Simulation summary

YPt2Ni in P4/mmm was studied in MS2, where its average volume per atom equals 15.9 Å3/atom.
Within DFT (r2SCAN), AlB5N6 in P3m1 (-3.6% biaxial strain in the (10-10) plane) is found to have an average volume per atom of 6.2 Å3/atom.